Calculated properties

At the HSE06 level, a substitutional P impurity at the B site (PB) in Ta2FeB2 [P4/mbm, No. 127] (substitution level 1/12) (remark: doubtful) shows a total spin magnetic moment of the cell of 13.8 μ_B.
At the HSE06 level, a (010)-oriented surface of Cs2Zn2STe2 [C2/m, No. 12] (film thickness 11.0 Å) shows an EA of 2.12 eV.
At the rev-vdW-DF2 level, Cu3Sn [P63/mmc, No. 194] shows a near-Fermi-level density of states (DOS, window half-width ≈ 0.4 eV) of 0.258 states/eV per atom.
According to PET-OMat-S (machine-learned potential), a substitutional Bi impurity at the Se site (BiSe) in CoSe [R3m, No. 160] (substitution level 1/15) has an energy of substitution of 1.23 eV.
At the r2SCAN level, Mn substituting for Ir in B2 IrAl [Pm-3m] (1 in 16) shows a near-Fermi-level density of states (DOS, window half-width ≈ 0.4 eV) of 0.124 states/eV per atom.
According to r2SCAN+SOC, Sc4BBrCl4 [C2/m] has a theoretical energy gap of 0.00 eV.
At the r2SCAN level, a substitutional Ge impurity at the Si site (GeSi) in CeSi2 [I41/amd, No. 141] (substitution level 1/20) shows a near-Fermi-level density of states (DOS, window half-width ≈ 0.4 eV) of 1.958 states/eV per atom.
According to rVV10, ScTeSe4 [C2/m, No. 12] has a V/N of 26.9 Å^3/atom.
According to r2SCAN, a neutral P-on-Ga antisite defect (PGa) (next to 3 As and 1 P) in InGa5P3As3 [Pmm2, No. 25] (24-atom supercell, referenced to the pure elements) (remark: doubtful) has a formation enthalpy of 2.90 eV.
According to MS0, a neutral missing In atom (VIn) (next to 3 P and 1 Sb) in In4P2AsSb [P3m1, No. 156] (32-atom supercell, referenced to the pure elements) (remark: doubtful: it includes the strain energy of another functional's geometry) has a formation enthalpy of 3.19 eV.
According to HSE06, a thin film exposing the (110) face of RhCo (around 9 Å thick, {100} surface in the parent cubic setting) has a near-Fermi-level density of states (DOS, window half-width ≈ 0.2 eV) of 0.441 states/eV per atom, a spin polarization ratio near the Fermi energy of -45.97 % and a maximum local spin moment of 2.434 μ_B.
At the HISS level, a (10-10)-oriented surface of Sc6ZnTe2 [P-62m, No. 189] (film thickness 6.7 Å) shows a work function Φ of 3.09 eV.
At the HISS level, a neutral Se-on-Sn antisite defect (SeSn) in SnPt2S4Se2 [P3m1, No. 156] (36 atoms per supercell) shows a theoretical width of the largest electronic gap close to E_F of 1.512 eV and a theoretical electronic gap between occupied and empty levels of 1.512 eV.
According to r2SCAN, Fe6BSi2 [P31m] has a near-Fermi-level density of states (DOS, window half-width ≈ 0.4 eV) of 0.421 states/eV per atom, a spin polarization ratio near the Fermi energy of -54.01 % and a maximum local spin moment of 2.486 μ_B.
According to DD-r2SCANH, Sr2ZnTe2F2 [P-4m2, No. 115] has a theoretical width of the largest electronic gap close to E_F of 3.366 eV and a theoretical electronic gap between occupied and empty levels of 3.366 eV.
According to r2SCAN, Sr2Cu2SiGe3 [Pm, No. 6] has a theoretical energy gap of 0.00 eV.